Computed values

non-crystalline InGaZnO<sub>4</sub> formed by cooling at 3 kelvin per picosecond, Zn atom (bonded to 4 O; 3.66 Å from the defect) at interstitial H (charge -1; as H on metal; nearest metals Zn at 1.7 Å, In at 2.0 Å, Ga at 2.4 Å, Zn at 3.0 Å and Ga at 3.1 Å) by DFT-r2SCAN (remark: such values missed their lab check; a learned potential made the glass; usually not the lowest form at this charge) -> ⁶⁷Zn C_Q 27.1 MHz, electric-field-gradient (EFG) asymmetry η 0.45